Task: estimate the r2SCAN+rVV10 result for the reaction NH3(g) → NH2* + H* (dissociative adsorption; NH2 goes to the Ga atom and H to the N atom) at two bonded surface atoms (bare Ga and bare N) on clean GaN(10-10) under −3.0% biaxial strain (surface supercell of 1.24 nm²).
Answer: length of the new N-Ga bond in the product 2.01 Å and length of the new H-N bond in the product 1.02 Å